First-principles data

According to B3LYP-D4/C-PCM, the fourth transition state in the aqueous cleavage of the Si-N bond of SiF3-NHSiH3 (a cluster model of silicon nitride) by HF2⁻ (2 further explicit waters, etchant at 1 mol/L, associative path; at this point: Si-N breaks) has a length of the Si–N bond to the leaving group of 3.206 Å and an imaginary-mode frequency ν_i (magnitude) of 72 cm-1.